Compound; Symmetry; Theory; Result
HfNb6Cl18; R-3; r²SCAN+SOC; "valence-band spin splitting Δ_v 0.00 meV; spin-splitting parameter α of the valence band 0.00 eV Å; conduction-band spin splitting 0.00 meV; conduction-band spin-splitting coefficient α 0.00 eV Å"
Cs2S2; P41212; r²SCAN+SOC; "valence-band spin splitting Δ_v 6 meV; spin-splitting parameter α of the valence band 0.09 eV Å; conduction-band spin splitting 4 meV"